First-principles data

Be2CON2 in Pmc21 was studied in derived from r2SCAN and from AFQMC on cohesion (with the RPA's size correction), where its cohesive energy by AFQMC per volume equals 0.814 eV/Å³.